scalar-relativistic r2SCAN run on pair of neutral Li and Cr atoms in vacuum, for the lowest state found, signed by the polarity of the chromium end finished: dipole moment (0.3 Å apart) = 1.72 D, dipole moment (0.35 Å apart) = 1.83 D, dipole moment (0.4 Å apart) = 2.00 D, dipole moment (0.45 Å apart) = 2.20 D, dipole moment (0.5 Å apart) = 2.40 D, dipole moment (0.6 Å apart) = 2.71 D